AsH3 on CH3-passivated amorphous SiO2 with 4.1 Si-bound CH3 groups per square nanometre, coverage 0.69 per nm², intact / r²SCAN+rVV10 (remark: not checked against measurements; one small patch, and a learned potential made the glass) / adsorption energy (negative if bound): -0.30 eV